Simulation summary

PW91 run on rhombohedral KNaI2(11-20) (R-3m, #166), t_film = 7.1 Å (remark: doubtful: it includes the strain energy of another functional's geometry) finished: surface energy σ = 0.2 J/m²
LDA run on monoclinic NbMo3S4Se4 (Pm, #6) (remark: doubtful: it includes the strain energy of another functional's geometry) finished: formation energy from the elements = -0.9 eV/atom